First-principles data

ωB97M-V//ωB97X-D3(BJ) gives the gas-phase dissociation RhCp(CO)(PH3) → RhCp(CO) + PH3 (remark: not checked against measurements; a ground state's spin is unsure) a bond dissociation energy at 0 K of 1.90 eV.
B2GP-PLYP-D3(BJ)//ωB97X-D3(BJ) predicts that the gas-phase dissociation MoO2Cl(OtBu) → MoOCl(OtBu) + O (remark: not checked against measurements) has a bond dissociation energy at 0 K of 6.68 eV.